G0W0@ωB97X-D3(BJ)//ωB97X-D3(BJ) gives gaseous MePO3H2 (name: methylphosphonic acid) (remark: not checked against measurements) a binding energy of occupied level 11 counted down from the HOMO, degenerate levels counted once of 20.9 eV, a binding energy of occupied level 12 counted down from the HOMO, degenerate levels counted once of 24.3 eV, a binding energy of occupied level 13 counted down from the HOMO, degenerate levels counted once of 30.1 eV, a binding energy of occupied level 14 counted down from the HOMO, degenerate levels counted once of 32.5 eV and a binding energy of occupied level 15 counted down from the HOMO, degenerate levels counted once of 33.7 eV.